{"compound": "Ga vacancy near the SiO2/GaN interface, polar faces", "system": "3.3 Å into GaN from interface 1, Ga-face GaN (0001) / SiO2, 4-fold N coordination", "method": "HSE06", "remark": "one site in one model; a metastable level; the defect moves or rebonds away from this site; a broken-symmetry spin state; this method missed its lab check", "E(+2/+1) − E_V, with E_V of GaN [eV]": 1.12, "trap level (+2/+1) below E_C of GaN [eV]": 2.09, "E_t − E_v (+2/+1), a-SiO2 [eV]": 2.14, "trap depth below the conduction band of amorphous SiO2, +2/+1 transition [eV]": 5.33}